Relaxed structures from a DFT study of Si on C's site at the C core of the basal 90° Shockley partial in SiC (P63mc)

They can include metastable forms and reference structures, such as a clean host or a free molecule. Learned potentials proposed many of the starting structures, and made any amorphous part.

The defect in the dipole's cell (C447Si449, charge -2), relaxed in r2SCAN:
896
Lattice="19.5304 -20.1947 -1.4829 17.7455 20.1947 1.5496 0 0 12.3107" pbc="T T T"
Si 5.327 -2.259 -0.078
C 19.107 -17.968 -0.008
Si 20.898 -17.342 -0.016
C 15.694 -15.425 0.012
C 20.985 -15.446 0.002
Si 17.462 -14.803 0.01
Si 22.774 -14.817 0.004
C 17.502 -12.907 0.023
C 22.816 -12.912 0.024
Si 15.736 -12.281 0.027
Si 21.041 -12.28 0.025
Si 26.388 -12.298 0.044
C 10.43 -10.426 0.031
C 15.738 -10.399 0.038
C 21.053 -10.386 0.038
C 26.4 -10.384 0.047
Si 13.963 -9.788 0.04
Si 19.272 -9.758 0.041
Si 24.62 -9.734 0.043
C 8.649 -7.965 0.01
Si 10.423 -7.375 0.044
C 31.817 -5.314 0.041
Si 6.924 -4.896 -0.006
Si 28.182 -4.549 0.045
C 6.986 -3.038 -0.032
C 33.745 -2.812 0.021
C 28.173 -2.584 0.034
Si 31.972 -2.141 0.021
C 13.943 -7.907 0.053
C 19.251 -7.862 0.054
C 24.617 -7.822 0.052
C 29.974 -7.817 0.052
Si 15.698 -7.263 0.058
Si 21.023 -7.225 0.054
Si 26.402 -7.16 0.053
C 10.417 -5.528 0.069
C 15.647 -5.379 0.077
C 20.967 -5.337 0.066
C 26.385 -5.246 0.058
Si 12.142 -4.83 0.08
Si 17.395 -4.729 0.075
Si 22.739 -4.684 0.065
C 12.087 -2.941 0.121
C 17.28 -2.837 0.091
C 22.615 -2.797 0.075
Si 10.319 -2.429 0.149
Si 15.49 -2.221 0.109
Si 20.794 -2.183 0.08
Si 26.21 -2.05 0.073
C 15.27 -0.335 0.137
C 20.557 -0.303 0.086
C 25.783 -0.223 0.12
Si 18.766 0.321 0.094
Si 24.024 0.359 0.092
Si 13.455 0.279 0.194
C 9.89 -0.591 0.426
C 8.299 -0.557 1.141
C 2.912 -0.316 1.443
Si 4.72 0.303 1.404
Si 18.243 -17.332 1.534
C 23.653 -15.457 1.542
C 18.331 -15.439 1.546
Si 20.108 -14.808 1.544
Si 7.769 -7.371 1.547
C 7.782 -5.518 1.537
C 4.43 -2.88 1.466
Si 7.886 -2.397 1.458
Si 2.707 -2.214 1.471
C 34.893 -0.291 1.542
C 29.663 -0.185 1.502
Si 36.684 0.333 1.535
Si 31.422 0.381 1.533
C 4.925 2.198 1.452
Si 6.756 2.82 1.472
C 6.809 4.714 1.511
C 12.206 9.783 1.55
Si 10.43 10.451 1.542
C 15.801 12.31 1.536
C 21.096 12.274 1.539
Si 17.584 12.931 1.534
Si 22.867 12.87 1.54
Si 12.243 12.984 1.534
C 22.899 14.744 1.522
C 17.646 14.823 1.518
Si 14.1 15.49 1.519
Si 19.435 15.45 1.512
C 19.558 17.348 1.485
Si 17.812 17.996 1.492
Si 14.832 -14.783 1.553
C 14.86 -12.897 1.564
C 20.153 -12.909 1.561
C 25.485 -12.924 1.579
Si 13.091 -12.283 1.566
Si 18.383 -12.282 1.564
Si 23.71 -12.279 1.568
C 13.09 -10.413 1.575
C 18.389 -10.393 1.577
C 23.725 -10.378 1.579
Si 11.314 -9.82 1.573
Si 16.613 -9.768 1.58
Si 21.942 -9.746 1.58
Si 27.293 -9.73 1.588
C 11.305 -7.957 1.583
C 16.589 -7.877 1.594
C 21.928 -7.845 1.591
C 27.298 -7.807 1.591
Si 13.055 -7.307 1.593
Si 18.353 -7.242 1.595
Si 23.708 -7.198 1.592
Si 29.081 -7.152 1.59
C 13.021 -5.431 1.615
C 18.296 -5.356 1.61
C 23.665 -5.306 1.601
C 29.095 -5.225 1.584
Si 9.542 -4.931 1.604
Si 14.754 -4.756 1.619
Si 20.056 -4.71 1.608
Si 25.447 -4.63 1.601
Si 30.927 -4.648 1.579
C 14.653 -2.862 1.644
C 19.932 -2.82 1.619
C 31.009 -2.756 1.565
C 25.344 -2.743 1.612
Si 18.129 -2.201 1.628
Si 34.672 -2.183 1.556
Si 23.485 -2.145 1.614
Si 29.212 -2.021 1.559
C 17.917 -0.316 1.639
C 23.183 -0.278 1.628
Si 21.406 0.336 1.623
C 10.502 2.083 1.64
C 15.936 2.203 1.631
C 21.241 2.23 1.609
C 31.594 2.275 1.551
C 26.427 2.381 1.598
Si 12.301 2.769 1.635
Si 17.701 2.837 1.616
Si 22.988 2.868 1.603
Si 33.358 2.878 1.551
Si 28.165 3 1.561
C 12.233 4.674 1.595
C 17.612 4.727 1.594
C 22.918 4.757 1.588
C 28.18 4.861 1.567
Si 8.623 5.302 1.56
Si 14.019 5.333 1.592
Si 19.38 5.362 1.589
Si 24.668 5.415 1.584
Si 29.947 5.437 1.567
C 8.636 7.232 1.552
C 13.99 7.241 1.572
C 19.337 7.256 1.573
C 24.642 7.292 1.576
C 29.956 7.313 1.575
Si 12.203 7.871 1.565
Si 17.559 7.878 1.571
Si 22.871 7.883 1.573
Si 28.179 7.906 1.575
C 17.55 9.77 1.555
C 22.855 9.758 1.561
Si 15.776 10.409 1.551
Si 21.088 10.388 1.555
Si 26.398 10.365 1.568
C 9.555 -3.097 1.664
Si 12.87 -2.264 1.667
C 12.577 -0.38 1.744
Si 16.114 0.308 1.662
Si 26.643 0.51 1.675
Si 10.7 0.179 1.869
Si 7.486 0.215 2.765
C 5.613 -0.357 2.894
C 7.01 -2.984 3.008
Si 5.331 -2.256 2.989
Si 2.059 0.325 2.986
Si 28.799 0.529 3.028
C 7.676 2.118 2.977
C 2.236 2.219 3.003
Si 4.043 2.84 2.994
Si 5.922 5.361 3.043
C 16.901 17.362 3.036
C 19.104 -17.967 3.071
Si 20.894 -17.339 3.062
C 15.694 -15.425 3.09
C 20.982 -15.444 3.08
Si 17.462 -14.803 3.088
Si 22.77 -14.814 3.081
C 17.502 -12.907 3.101
C 22.813 -12.91 3.102
Si 15.736 -12.281 3.104
Si 21.04 -12.279 3.103
Si 26.388 -12.294 3.121
C 10.43 -10.427 3.109
C 15.738 -10.399 3.116
C 21.052 -10.385 3.116
C 26.401 -10.381 3.125
Si 13.963 -9.787 3.117
Si 19.272 -9.757 3.118
Si 24.62 -9.733 3.121
C 8.651 -7.965 3.09
C 13.943 -7.906 3.13
C 19.251 -7.862 3.131
C 24.617 -7.821 3.129
C 29.974 -7.816 3.13
Si 10.422 -7.368 3.119
Si 15.698 -7.263 3.135
Si 21.023 -7.225 3.132
Si 26.402 -7.16 3.131
C 10.414 -5.516 3.141
C 20.968 -5.337 3.143
C 31.816 -5.314 3.119
C 26.385 -5.246 3.136
Si 6.935 -4.861 3.055
Si 22.74 -4.684 3.143
Si 28.182 -4.549 3.122
C 33.744 -2.812 3.099
C 28.173 -2.584 3.111
Si 31.971 -2.141 3.098
C 32.261 -0.261 3.075
Si 34.041 0.347 3.08
C 34.212 2.24 3.088
C 23.857 2.256 3.143
C 29.01 2.396 3.093
Si 9.541 2.698 3.135
Si 20.356 2.848 3.147
Si 25.573 2.946 3.137
Si 30.762 2.931 3.093
C 9.525 4.633 3.113
C 14.933 4.711 3.135
C 20.272 4.737 3.13
C 25.545 4.82 3.123
C 30.816 4.813 3.103
Si 11.319 5.302 3.125
Si 16.709 5.353 3.129
Si 22.033 5.374 3.126
Si 27.302 5.449 3.11
C 11.309 7.226 3.105
C 16.67 7.252 3.112
C 21.994 7.263 3.113
C 27.295 7.317 3.113
Si 9.531 7.878 3.091
Si 14.884 7.875 3.108
Si 20.221 7.878 3.11
Si 25.52 7.897 3.113
C 9.538 9.798 3.081
C 14.882 9.773 3.092
C 20.206 9.763 3.097
C 25.511 9.763 3.108
Si 13.105 10.423 3.087
Si 18.438 10.401 3.092
Si 23.738 10.373 3.099
C 23.739 12.248 3.084
C 13.128 12.331 3.075
C 18.457 12.297 3.076
Si 14.92 12.948 3.073
Si 20.233 12.913 3.074
C 14.979 14.841 3.06
C 20.287 14.803 3.056
Si 22.066 15.415 3.052
Si 16.778 15.466 3.054
C 15.646 -5.378 3.153
Si 12.141 -4.826 3.157
Si 17.394 -4.728 3.152
C 12.086 -2.939 3.198
C 17.277 -2.836 3.166
C 22.615 -2.796 3.153
Si 10.323 -2.413 3.228
Si 15.485 -2.22 3.182
Si 20.795 -2.183 3.157
Si 26.21 -2.05 3.151
C 15.254 -0.334 3.206
C 20.559 -0.303 3.163
C 25.783 -0.223 3.198
Si 18.769 0.322 3.171
Si 24.024 0.359 3.17
C 13.243 2.171 3.184
C 18.6 2.216 3.156
Si 15.019 2.818 3.166
Si 13.429 0.277 3.256
C 9.905 -0.577 3.516
C 8.321 -0.558 4.167
C 4.436 -2.878 4.538
Si 7.893 -2.392 4.528
Si 2.711 -2.214 4.544
C 2.927 -0.316 4.509
Si 4.749 0.299 4.458
C 4.932 2.193 4.519
Si 6.77 2.786 4.52
Si 18.242 -17.332 4.613
C 23.653 -15.458 4.613
C 18.331 -15.439 4.625
Si 14.832 -14.783 4.631
Si 20.108 -14.808 4.623
C 14.86 -12.896 4.642
C 20.153 -12.909 4.639
C 25.485 -12.924 4.649
Si 13.091 -12.283 4.643
Si 18.383 -12.282 4.642
Si 23.71 -12.279 4.644
Si 11.314 -9.818 4.65
Si 7.769 -7.361 4.62
C 7.782 -5.502 4.605
C 31.009 -2.756 4.643
Si 34.67 -2.183 4.634
Si 29.212 -2.021 4.637
C 34.889 -0.291 4.62
C 29.663 -0.185 4.58
Si 36.678 0.334 4.612
Si 31.422 0.38 4.611
C 31.594 2.274 4.629
Si 33.358 2.878 4.629
Si 28.165 3 4.639
C 6.814 4.694 4.572
C 28.18 4.861 4.645
Si 8.624 5.299 4.635
Si 29.947 5.437 4.644
C 8.635 7.23 4.629
C 13.991 7.242 4.649
Si 12.204 7.871 4.642
Si 17.559 7.879 4.648
C 12.206 9.783 4.627
C 17.55 9.77 4.633
C 22.856 9.759 4.64
Si 15.776 10.409 4.629
Si 21.09 10.39 4.633
Si 26.399 10.365 4.648
Si 10.43 10.451 4.62
C 15.8 12.309 4.614
C 21.1 12.279 4.616
Si 17.584 12.931 4.612
Si 22.872 12.879 4.618
Si 12.242 12.984 4.612
C 17.645 14.823 4.596
C 22.909 14.757 4.598
Si 19.433 15.45 4.59
Si 14.1 15.49 4.597
C 19.554 17.347 4.565
Si 17.809 17.996 4.571
C 18.005 19.893 4.556
C 13.089 -10.412 4.653
C 18.39 -10.393 4.655
C 23.725 -10.378 4.657
Si 16.614 -9.768 4.657
Si 21.942 -9.746 4.657
Si 27.293 -9.73 4.667
C 11.304 -7.953 4.657
C 16.59 -7.877 4.671
C 21.928 -7.845 4.669
C 27.298 -7.807 4.669
Si 13.056 -7.306 4.67
Si 18.353 -7.242 4.672
Si 23.708 -7.198 4.67
Si 29.081 -7.152 4.668
C 13.022 -5.43 4.691
C 18.296 -5.356 4.686
C 23.665 -5.306 4.679
C 29.095 -5.225 4.662
Si 9.544 -4.923 4.681
Si 14.755 -4.756 4.696
Si 20.056 -4.71 4.685
Si 25.447 -4.63 4.678
Si 30.927 -4.648 4.656
C 9.561 -3.09 4.742
C 14.655 -2.863 4.72
C 19.932 -2.82 4.695
C 25.344 -2.743 4.689
Si 12.873 -2.264 4.745
Si 18.13 -2.201 4.703
Si 23.485 -2.146 4.692
C 17.916 -0.316 4.711
C 23.182 -0.278 4.706
Si 16.114 0.308 4.731
Si 21.406 0.336 4.701
C 10.51 2.087 4.715
C 15.936 2.202 4.706
C 21.24 2.23 4.687
C 26.427 2.38 4.676
Si 12.305 2.771 4.711
Si 17.701 2.837 4.693
Si 22.988 2.868 4.681
C 12.235 4.675 4.672
C 17.612 4.727 4.671
C 22.918 4.757 4.666
Si 14.02 5.334 4.669
Si 19.38 5.362 4.666
Si 24.668 5.415 4.662
C 19.337 7.256 4.651
C 24.642 7.291 4.653
C 29.956 7.313 4.653
Si 22.871 7.884 4.651
Si 28.179 7.906 4.653
C 12.585 -0.379 4.822
Si 26.643 0.51 4.753
Si 10.713 0.184 4.952
Si 7.487 0.216 5.784
C 5.614 -0.357 5.964
C 7.68 2.12 6.039
C 19.107 -17.968 6.148
Si 20.899 -17.342 6.139
Si 6.936 -4.859 6.129
C 7.014 -2.984 6.081
Si 5.334 -2.256 6.064
Si 2.059 0.325 6.053
Si 28.799 0.529 6.106
C 2.237 2.218 6.075
Si 4.046 2.839 6.062
Si 5.922 5.361 6.106
C 14.978 14.841 6.137
C 20.29 14.804 6.132
Si 22.07 15.418 6.128
Si 16.777 15.466 6.132
C 16.899 17.362 6.114
C 15.694 -15.425 6.168
C 20.985 -15.446 6.158
Si 17.462 -14.803 6.166
Si 22.774 -14.817 6.158
C 17.502 -12.907 6.179
C 22.816 -12.912 6.179
Si 15.736 -12.281 6.182
Si 21.041 -12.28 6.18
Si 26.388 -12.298 6.197
C 10.43 -10.426 6.185
C 15.738 -10.399 6.194
C 21.053 -10.386 6.194
C 26.4 -10.384 6.202
Si 13.964 -9.787 6.194
Si 19.272 -9.758 6.196
Si 24.62 -9.734 6.199
C 8.651 -7.963 6.162
C 13.944 -7.907 6.206
C 19.251 -7.862 6.209
C 24.617 -7.822 6.207
C 29.974 -7.817 6.208
Si 10.422 -7.366 6.195
Si 15.698 -7.263 6.212
Si 21.023 -7.225 6.21
Si 26.402 -7.16 6.209
C 10.415 -5.513 6.217
C 15.648 -5.379 6.229
C 20.967 -5.337 6.221
C 31.816 -5.314 6.197
C 26.385 -5.246 6.214
Si 12.143 -4.826 6.234
Si 17.396 -4.729 6.228
Si 22.739 -4.684 6.22
Si 28.182 -4.549 6.2
C 17.281 -2.837 6.242
C 22.615 -2.797 6.23
C 33.744 -2.812 6.177
C 28.173 -2.584 6.189
Si 20.794 -2.183 6.234
Si 26.209 -2.05 6.228
Si 31.971 -2.141 6.177
C 20.557 -0.303 6.24
C 32.261 -0.261 6.153
Si 18.765 0.321 6.247
Si 34.041 0.347 6.159
Si 24.024 0.359 6.247
C 18.599 2.215 6.233
C 34.211 2.24 6.167
C 23.857 2.256 6.221
C 29.01 2.396 6.171
Si 9.546 2.697 6.207
Si 15.021 2.82 6.242
Si 20.355 2.848 6.224
Si 25.573 2.946 6.214
Si 30.762 2.931 6.171
C 9.526 4.633 6.19
C 14.935 4.712 6.213
C 20.272 4.736 6.207
C 25.545 4.82 6.201
C 30.816 4.813 6.181
Si 11.32 5.303 6.202
Si 16.71 5.354 6.207
Si 22.033 5.374 6.203
Si 27.302 5.449 6.187
C 11.31 7.226 6.183
C 16.67 7.253 6.189
C 21.994 7.263 6.191
C 27.294 7.317 6.191
Si 9.531 7.878 6.168
Si 14.885 7.875 6.186
Si 20.221 7.878 6.188
Si 25.52 7.897 6.191
C 9.538 9.798 6.158
C 14.882 9.774 6.17
C 20.207 9.764 6.174
C 25.511 9.762 6.185
Si 13.105 10.423 6.164
Si 18.439 10.402 6.169
Si 23.739 10.376 6.176
C 13.128 12.331 6.153
C 18.458 12.298 6.153
C 23.74 12.252 6.161
Si 14.919 12.948 6.151
Si 20.234 12.914 6.151
C 12.091 -2.939 6.275
Si 10.329 -2.409 6.305
Si 15.492 -2.221 6.257
C 15.271 -0.335 6.276
C 25.782 -0.223 6.276
Si 13.457 0.277 6.321
C 13.249 2.171 6.259
C 9.914 -0.567 6.588
C 8.326 -0.563 7.171
Si 4.723 0.301 7.517
C 4.433 -2.88 7.611
Si 7.897 -2.388 7.605
Si 2.709 -2.214 7.618
C 2.911 -0.316 7.576
C 4.93 2.197 7.589
Si 6.762 2.819 7.575
C 6.81 4.715 7.635
C 19.554 17.347 7.639
Si 17.809 17.996 7.646
C 18.005 19.893 7.627
Si 18.244 -17.333 7.69
C 23.657 -15.462 7.693
C 18.332 -15.439 7.702
Si 14.832 -14.783 7.709
Si 20.11 -14.809 7.7
C 14.86 -12.897 7.719
C 20.153 -12.91 7.716
C 25.488 -12.93 7.73
Si 13.091 -12.283 7.721
Si 18.383 -12.283 7.72
Si 23.712 -12.282 7.723
C 13.09 -10.413 7.73
C 18.39 -10.393 7.733
C 23.726 -10.38 7.734
Si 11.314 -9.82 7.726
Si 16.614 -9.768 7.735
Si 21.942 -9.747 7.735
Si 27.292 -9.732 7.744
C 11.305 -7.957 7.732
C 16.589 -7.878 7.749
C 21.928 -7.846 7.746
C 27.298 -7.808 7.746
Si 7.771 -7.366 7.694
Si 13.057 -7.309 7.746
Si 23.708 -7.198 7.748
Si 29.08 -7.153 7.745
C 7.786 -5.511 7.676
C 29.095 -5.225 7.74
Si 30.927 -4.648 7.734
C 31.008 -2.756 7.721
Si 34.672 -2.183 7.712
Si 29.212 -2.021 7.714
C 34.893 -0.291 7.697
C 29.663 -0.185 7.658
Si 36.684 0.333 7.69
Si 31.421 0.381 7.689
C 31.594 2.274 7.707
Si 33.358 2.878 7.707
Si 28.165 3 7.717
C 12.238 4.678 7.749
C 17.612 4.726 7.749
C 22.918 4.757 7.744
C 28.18 4.861 7.723
Si 8.624 5.302 7.708
Si 14.022 5.335 7.747
Si 19.38 5.362 7.744
Si 24.668 5.415 7.739
Si 29.947 5.438 7.722
C 8.636 7.232 7.706
C 13.991 7.243 7.727
C 19.337 7.256 7.728
C 24.641 7.291 7.731
C 29.956 7.313 7.73
Si 12.204 7.871 7.72
Si 17.559 7.879 7.726
Si 22.871 7.884 7.728
Si 28.179 7.906 7.73
C 12.206 9.783 7.705
C 17.55 9.77 7.711
C 22.856 9.76 7.716
Si 15.776 10.409 7.706
Si 21.09 10.391 7.71
Si 26.399 10.366 7.723
Si 10.43 10.451 7.697
C 15.8 12.31 7.692
C 21.1 12.279 7.694
Si 17.584 12.931 7.689
Si 22.873 12.88 7.695
Si 12.242 12.984 7.689
C 17.645 14.823 7.673
C 22.91 14.758 7.674
Si 19.433 15.45 7.666
Si 14.1 15.49 7.675
Si 18.353 -7.242 7.75
C 13.026 -5.435 7.765
C 18.296 -5.356 7.764
C 23.664 -5.306 7.757
Si 9.546 -4.923 7.757
Si 14.759 -4.759 7.772
Si 20.056 -4.71 7.763
Si 25.447 -4.63 7.756
C 9.567 -3.086 7.82
C 14.666 -2.866 7.795
C 19.932 -2.82 7.773
C 25.343 -2.743 7.767
Si 12.889 -2.269 7.818
Si 18.129 -2.202 7.782
Si 23.484 -2.145 7.77
C 17.915 -0.317 7.791
C 23.181 -0.278 7.784
Si 16.113 0.307 7.81
Si 21.404 0.336 7.778
Si 26.643 0.51 7.831
C 10.521 2.084 7.789
C 15.935 2.201 7.785
C 21.24 2.229 7.764
C 26.427 2.38 7.754
Si 12.309 2.775 7.787
Si 17.7 2.836 7.771
Si 22.988 2.868 7.759
C 12.633 -0.381 7.875
Si 10.799 0.182 7.995
Si 7.375 0.315 8.689
C 5.567 -0.356 9.02
C 6.995 -3.022 9.139
Si 5.332 -2.261 9.135
Si 2.068 0.322 9.134
C 7.662 2.187 9.089
Si 4.052 2.834 9.142
C 19.108 -17.968 9.226
Si 20.9 -17.343 9.217
C 15.694 -15.425 9.245
C 20.986 -15.447 9.235
Si 17.462 -14.803 9.244
Si 22.776 -14.819 9.236
C 8.65 -7.963 9.241
Si 6.926 -4.884 9.193
C 32.262 -0.261 9.231
Si 34.042 0.347 9.237
Si 28.799 0.529 9.184
C 2.242 2.216 9.155
C 34.213 2.24 9.244
C 29.01 2.396 9.248
Si 30.762 2.931 9.248
Si 5.927 5.352 9.188
Si 9.531 7.878 9.246
C 9.538 9.798 9.236
C 14.882 9.774 9.248
Si 13.105 10.423 9.242
Si 18.438 10.401 9.247
C 13.128 12.331 9.23
C 18.457 12.297 9.23
C 23.74 12.251 9.238
Si 14.92 12.948 9.228
Si 20.233 12.914 9.229
C 14.979 14.841 9.215
C 20.288 14.804 9.209
Si 22.068 15.416 9.203
Si 16.779 15.466 9.209
C 16.901 17.362 9.191
C 17.502 -12.908 9.256
C 22.816 -12.913 9.257
Si 15.736 -12.281 9.26
Si 21.042 -12.281 9.258
Si 26.389 -12.299 9.276
C 10.43 -10.426 9.263
C 15.738 -10.399 9.271
C 21.053 -10.387 9.271
C 26.4 -10.385 9.28
Si 13.963 -9.787 9.272
Si 19.273 -9.758 9.274
Si 24.62 -9.735 9.276
C 13.943 -7.907 9.285
C 19.251 -7.862 9.287
C 24.617 -7.822 9.285
C 29.974 -7.817 9.285
Si 10.424 -7.374 9.269
Si 15.698 -7.264 9.29
Si 21.023 -7.225 9.287
Si 26.402 -7.16 9.286
C 10.422 -5.525 9.287
C 15.647 -5.38 9.308
C 20.967 -5.337 9.299
C 31.817 -5.314 9.274
C 26.385 -5.247 9.291
Si 12.153 -4.835 9.31
Si 17.395 -4.729 9.307
Si 22.739 -4.684 9.298
Si 28.182 -4.55 9.278
C 12.115 -2.958 9.35
C 17.281 -2.837 9.322
C 22.614 -2.797 9.308
C 33.745 -2.812 9.255
C 28.173 -2.584 9.267
Si 15.491 -2.223 9.338
Si 20.793 -2.183 9.312
Si 31.972 -2.141 9.254
Si 26.209 -2.05 9.306
C 20.557 -0.303 9.319
Si 18.765 0.321 9.326
Si 24.024 0.359 9.325
C 13.244 2.17 9.341
C 18.598 2.215 9.311
C 23.857 2.256 9.299
Si 9.544 2.702 9.273
Si 15.02 2.819 9.322
Si 20.355 2.848 9.302
Si 25.573 2.946 9.292
C 9.528 4.636 9.265
C 14.934 4.711 9.291
C 20.272 4.736 9.285
C 25.545 4.82 9.279
C 30.816 4.813 9.259
Si 11.321 5.305 9.279
Si 16.71 5.353 9.285
Si 22.033 5.374 9.281
Si 27.302 5.449 9.265
C 11.31 7.227 9.26
C 16.67 7.252 9.267
C 21.994 7.263 9.268
C 27.294 7.317 9.268
Si 14.885 7.876 9.263
Si 20.221 7.878 9.265
Si 25.52 7.898 9.268
C 20.206 9.763 9.251
C 25.511 9.763 9.262
Si 23.739 10.375 9.253
Si 10.362 -2.426 9.379
C 15.267 -0.337 9.362
C 25.782 -0.223 9.353
Si 13.453 0.275 9.407
C 10.154 -0.577 9.581
Si 8.432 -0.475 10.342
Si 4.751 0.298 10.615
C 4.441 -2.876 10.695
Si 7.853 -2.572 10.723
Si 2.715 -2.214 10.699
C 2.929 -0.317 10.664
C 29.663 -0.185 10.736
C 4.937 2.189 10.674
Si 6.768 2.791 10.677
C 6.816 4.696 10.727
Si 19.435 15.45 10.744
C 19.558 17.348 10.718
Si 17.812 17.996 10.725
C 18.011 19.892 10.708
Si 18.244 -17.333 10.767
C 23.657 -15.462 10.772
C 18.332 -15.439 10.779
Si 14.832 -14.783 10.786
Si 20.11 -14.809 10.777
C 14.86 -12.897 10.797
C 20.153 -12.91 10.794
C 25.488 -12.93 10.809
Si 13.091 -12.283 10.799
Si 18.383 -12.283 10.797
Si 23.712 -12.282 10.801
C 13.09 -10.413 10.808
C 18.39 -10.393 10.81
C 23.726 -10.38 10.812
Si 11.314 -9.82 10.805
Si 16.614 -9.768 10.813
Si 21.942 -9.747 10.813
Si 27.292 -9.732 10.822
C 11.303 -7.956 10.813
C 16.589 -7.878 10.827
C 21.928 -7.846 10.824
C 27.298 -7.808 10.824
Si 7.768 -7.367 10.775
Si 13.056 -7.309 10.827
Si 18.353 -7.242 10.828
Si 23.708 -7.198 10.825
Si 29.081 -7.153 10.823
C 7.78 -5.507 10.761
C 13.024 -5.435 10.85
C 18.295 -5.356 10.843
C 23.664 -5.306 10.834
C 29.095 -5.225 10.817
Si 9.56 -4.954 10.833
Si 20.056 -4.71 10.841
Si 25.447 -4.63 10.834
Si 30.927 -4.648 10.812
C 31.009 -2.756 10.798
C 25.343 -2.743 10.845
Si 34.673 -2.183 10.789
Si 23.484 -2.145 10.848
Si 29.212 -2.021 10.792
C 34.894 -0.291 10.775
Si 36.685 0.333 10.768
Si 31.422 0.381 10.766
C 21.24 2.229 10.842
C 31.595 2.275 10.784
C 26.427 2.381 10.831
Si 17.7 2.836 10.849
Si 22.988 2.868 10.836
Si 33.359 2.878 10.785
Si 28.165 3 10.794
C 12.236 4.678 10.828
C 17.612 4.726 10.827
C 22.918 4.757 10.821
C 28.18 4.861 10.8
Si 8.625 5.298 10.789
Si 14.021 5.335 10.825
Si 19.38 5.362 10.821
Si 24.668 5.415 10.817
Si 29.947 5.438 10.8
C 8.636 7.229 10.784
C 13.991 7.242 10.805
C 19.337 7.256 10.806
C 24.642 7.292 10.808
C 29.956 7.313 10.808
Si 12.204 7.871 10.798
Si 17.559 7.878 10.804
Si 22.87 7.883 10.805
Si 28.179 7.906 10.808
C 12.206 9.783 10.783
C 17.55 9.77 10.788
C 22.855 9.759 10.794
Si 15.776 10.409 10.784
Si 21.088 10.388 10.788
Si 26.398 10.366 10.801
Si 10.43 10.451 10.775
C 15.801 12.31 10.769
C 21.097 12.275 10.771
Si 17.584 12.931 10.767
Si 22.868 12.873 10.772
Si 12.243 12.984 10.767
C 22.901 14.747 10.751
C 17.646 14.823 10.751
Si 14.1 15.49 10.752
Si 14.757 -4.759 10.853
C 9.587 -3.13 10.888
C 14.663 -2.866 10.879
C 19.932 -2.82 10.852
Si 12.885 -2.272 10.903
Si 18.129 -2.202 10.861
C 17.915 -0.317 10.87
C 23.182 -0.278 10.861
Si 16.112 0.307 10.893
Si 21.405 0.336 10.856
Si 26.643 0.51 10.908
C 10.505 2.089 10.874
C 15.934 2.202 10.864
Si 12.306 2.777 10.868
C 12.636 -0.382 10.995
Si 10.796 0.198 11.094
C 5.564 -0.351 12.162
Si 2.069 0.322 12.215
Si 7.369 0.314 12.151
C 2.242 2.216 12.233
Si 4.052 2.834 12.225
C 32.262 -0.261 12.308
Si 34.042 0.347 12.314
Si 28.799 0.529 12.261
C 7.645 2.184 12.258
C 34.213 2.24 12.321
C 29.01 2.396 12.326
Si 30.762 2.931 12.326
C 9.525 4.636 12.347
C 30.816 4.813 12.336
Si 5.927 5.352 12.271
Si 27.302 5.449 12.343
C 11.31 7.226 12.338
C 16.67 7.252 12.345
C 21.994 7.263 12.346
C 27.295 7.317 12.346
Si 9.531 7.878 12.324
Si 14.885 7.875 12.341
Si 20.22 7.877 12.343
Si 25.52 7.897 12.346
C 9.537 9.798 12.314
C 14.882 9.774 12.325
C 20.206 9.762 12.329
C 25.511 9.762 12.34
Si 13.105 10.423 12.32
Si 18.438 10.401 12.325
Si 23.738 10.373 12.331
C 23.738 12.248 12.316
C 13.128 12.331 12.308
C 18.457 12.297 12.308
Si 14.92 12.948 12.306
Si 20.233 12.913 12.307
C 14.979 14.841 12.293
C 20.29 14.805 12.288
Si 22.071 15.414 12.284
Si 16.779 15.466 12.287
C 16.902 17.362 12.269
C 13.245 2.172 12.42
C 18.599 2.215 12.389
C 23.857 2.256 12.376
Si 9.533 2.702 12.375
Si 15.02 2.82 12.4
Si 20.356 2.848 12.38
Si 25.573 2.946 12.37
C 14.933 4.712 12.369
C 20.272 4.737 12.363
C 25.545 4.82 12.356
Si 11.318 5.304 12.359
Si 16.71 5.353 12.363
Si 22.033 5.374 12.358
C 18.011 19.892 13.786
